{"formula": "clean Ru(0001) vs. a-Si3N4, σ(NH2) = 4.3 nm⁻², σ(NH) = 4.3 nm⁻²", "case": "initial uptake of tricarbonyl(trimethylenemethane)ruthenium after the inhibitor bis(dimethylamino)dimethylsilane (100 Pa; a layer with a one-molecule gap in each cell wherever it stays), under 10 Pa of precursor", "xc": "transition-state theory on r2SCAN+rVV10 (no better than guessing on published processes)", "remark": "this method missed its lab check on sticking probabilities; first steps on ideal surfaces, not a film's selectivity; one patch of a glass that a learned potential made; the limits are for a further step that takes 1 s or no time; the slab has a lower form; this approach missed its lab check on selectivity; uptake on Ru(0001) may be too high", "lower limit of log10 of the uptake-rate ratio Ru(0001)/Si3N4 at 150 °C": 9.8, "lower limit of log10 of the uptake-rate ratio Ru(0001)/Si3N4 at 250 °C": 8.8, "lower limit of log10 of the uptake-rate ratio Ru(0001)/Si3N4 at 350 °C": 8.1, "upper limit of the log10 uptake-rate ratio Ru(0001)/Si3N4 at 150 °C": 13.8, "upper limit of the log10 uptake-rate ratio Ru(0001)/Si3N4 at 250 °C": 13.8, "upper limit of the log10 uptake-rate ratio Ru(0001)/Si3N4 at 350 °C": 12.2}